Formula; Space group; expt.; Theory; Workfunction [eV]
Ti3Ge (110) surface; P42/n; -; r2SCAN; 3.7
orthorhombic PtSi (111) surface; -; PtSi (Pnma): work function 5.4 eV (approximate mid-value of reported values); r2SCAN; 5.1